DFT results

Tungsten at the silicon position in beta-carborundum (overall spin moment 1 μB when the defect charge is +1, 2 μB when it is 0) was studied in HISS (remark: such barriers missed their lab check, and real ones can be far lower), where its classical capture barrier from the configuration-coordinate curves (electron capture at charge +1) equals 0.15 eV, its Marcus capture barrier (electron capture at charge +1) equals 0.13 eV, its classical capture barrier from the configuration-coordinate curves (hole capture at charge 0) equals 1.90 eV and its Marcus capture barrier (hole capture at charge 0) equals 1.87 eV.

Y on Hf's site next to interstitial H in monoclinic HfO2 [P21/c] (net spin 1 μB at charge +1 and 0 μB at charge 0) was studied in DD-r²SCAN (remark: the host also self-traps holes; from an extrapolated curve; such barriers missed their lab check, and real ones can be far lower), where its classical capture barrier from the configuration-coordinate curves (hole capture at charge 0) equals 0.05 eV and its Marcus capture barrier (hole capture at charge 0) equals 0.06 eV.

Within HISS, nitrogen at an interstitial site in monoclinic zirconium(IV) oxide (overall spin moment 1 μB when the defect charge is +4, 0 μB when it is +3, metastable arrangement when it is +3) (remark: one charge is never the lowest (negative U); such barriers missed their lab check, and real ones can be far lower) is found to have a classical capture barrier from the configuration-coordinate curves (electron capture at charge +4) of 1.51 eV and a Marcus capture barrier (electron capture at charge +4) of 1.14 eV.

A substitutional nitrogen impurity neighboring nickel at an interstitial site in diamond cubic elemental silicon (overall spin moment 1 μB when the defect charge is 0, 0 μB when it is -1) was studied in HSE (remark: such barriers missed their lab check, and real ones can be far lower), where its classical capture barrier from the configuration-coordinate curves (electron capture at charge 0) equals 0.59 eV, its Marcus capture barrier (electron capture at charge 0) equals 0.50 eV and its Marcus capture barrier (hole capture at charge -1) equals 0.25 eV.

Within HSE, As on Si's site next to Zr on Si's site in α-quartz SiO2 [P3221] (net spin 0 μB at charge +1 and 1 μB at charge 0) (remark: one charge is never the lowest (negative U); one vibration describes it poorly; such barriers missed their lab check, and real ones can be far lower) is found to have a classical capture barrier from the configuration-coordinate curves (hole capture at charge 0) of 0.34 eV and a Marcus capture barrier (hole capture at charge 0) of 0.21 eV.

Within DD-r²SCAN, Mg on Hf's site next to interstitial H in HfZrO4 [Pc] (net spin 1 μB at charge +2 and 0 μB at charge +1, in a metastable form at charge +1) (remark: the host also self-traps holes; from an extrapolated curve; such barriers missed their lab check, and real ones can be far lower) is found to have a classical capture barrier from the configuration-coordinate curves (hole capture at charge +1) of 0.02 eV and a Marcus capture barrier (hole capture at charge +1) of 0.03 eV.

Within HISS, Hf on Ga's site next to a vacancy of Ga in beta-Ga2O3 [C2/m] (on the Ga site with 4 O neighbours at a mean 1.84 Å and the Ga site with 4 O neighbours at a mean 1.84 Å, net spin 1 μB at charge -1 and 0 μB at charge -2, in a metastable form at charge -2) (remark: it has rearranged away from the named sites; one charge is never the lowest (negative U); the host also self-traps holes; from an extrapolated curve; such barriers missed their lab check, and real ones can be far lower) is found to have a classical capture barrier from the configuration-coordinate curves (hole capture at charge -2) of 0.44 eV.

Nb on Al's site in alpha-Al2O3 [R-3c] (net spin 2 μB at charge 0 and 3 μB at charge -1) was studied in HSE (remark: such barriers missed their lab check, and real ones can be far lower), where its classical capture barrier from the configuration-coordinate curves (electron capture at charge 0) equals 0.18 eV and its Marcus capture barrier (electron capture at charge 0) equals 0.16 eV.